Calculated properties

the (3-11) Dy16O25 surface in P1 was studied in DFT (r2SCAN) (remark: may be polar), where its specific surface energy equals 1.14 J/m2.
Within DFT (r2SCAN), the (110) Hf2O6Zr surface in Pca2_1 is found to have a specific surface energy of 1.56 J/m2.
The (11-20) surface of InAl3P4 in P63mc was studied in DFT (r2SCAN), where its specific surface energy equals 0.86 J/m2.
the (0001) BCa3O3Sb surface in P6_3/mmc was studied in DFT (r2SCAN) (remark: may be polar), where its specific surface energy equals 1.15 J/m2.
Within DFT (r2SCAN), the (101) surface of NaPd3Si2 in Imma is found to have a specific surface energy of 1.25 J/m2.
Within DFT (r2SCAN), the (170) B4Ir2Nb3 surface in Immm is found to have a specific surface energy of 2.50 J/m2.
Within DFT (r2SCAN), the (10-12) lithium strontium orthosilicate surface in P3_121 is found to have a specific surface energy of 1.08 J/m2.
the (121) InMgS4Sc surface in Imma was studied in r²SCAN+rVV10, where its specific surface energy equals 0.83 J/m2.
Within DFT (r2SCAN), the (031) O5PbY2 surface in Pnma is found to have a specific surface energy of 0.78 J/m2.
Within DFT (r2SCAN), the (101) Ge3LaNi surface in I4mm (treated as non-magnetic) is found to have a specific surface energy of 1.11 J/m2.
Within r²SCAN+U, the (100) Mg3MnO4 surface in Cmmm is found to have a specific surface energy of 0.97 J/m2.
Within DFT (r2SCAN), the (021) Ga2PtZr surface in Cmcm is found to have a specific surface energy of 1.53 J/m2.
the (101) CuPd2 surface in Immm was studied in DFT (r2SCAN), where its specific surface energy equals 1.53 J/m2.
Within DFT (r2SCAN), the (11-20) CMo2Si3Zr3 surface in P6_3/mcm is found to have a specific surface energy of 2.18 J/m2.
Within DFT (r2SCAN), the (111) HfNi2Y surface in Amm2 (treated as non-magnetic) is found to have a specific surface energy of 1.39 J/m2.
Within DFT (r2SCAN), the (105) Ba3Cu2F4Se2 surface in I4/mmm is found to have a specific surface energy of 0.41 J/m2.
Within DFT (r2SCAN), the (221) As2LuNi4 surface in P4_2/mnm (treated as non-magnetic) is found to have a specific surface energy of 1.48 J/m2.
Within DFT (r2SCAN), the (101) IrW surface in P4/mmm is found to have a specific surface energy of 2.92 J/m2.
the (001) O5SiSrTi surface in P2_1/c was studied in DFT (r2SCAN), where its specific surface energy equals 0.58 J/m2.
Within DFT (r2SCAN), the (1-10) surface of Ba6Sr4V6O25 in P1 is found to have a specific surface energy of 0.66 J/m2.
the (010) O9P2Si2 surface in P1 was studied in r²SCAN+rVV10, where its specific surface energy equals 0.78 J/m2.
Within DFT (r2SCAN), the (001) AgCd2S2Se2Tl surface in Fmm2 (remark: may be polar) is found to have a specific surface energy of 0.50 J/m2.
the (100) CdH2O4Sn surface in Cm was studied in DFT (r2SCAN) (remark: may be polar), where its specific surface energy equals 0.60 J/m2.
the (12-1) Br23Cs8Pb8Tl surface in Cm was studied in r²SCAN+rVV10, where its specific surface energy equals 0.26 J/m2.